Simulation summary

a free-standing (101) film of 6 cation layers cut from tetragonal (P42/nmc) Hf0.5Zr0.5O2, indexed on a 3.6 × 3.6 × 5.2 Å cell, Hf and Zr in alternate planes, bare, doped with 1 N for O and 1 F for O per 45 Å² cell, dopants in the outermost cation layer; PBEsol on r²SCAN+rVV10 geometries (remark: the same calculation in r2SCAN+rVV10 missed its lab check; the doped film is only metastable; the doped film is only metastable with the dopants in the middle); segregation energy from the film's middle (negative if favorable) -0.873 eV per N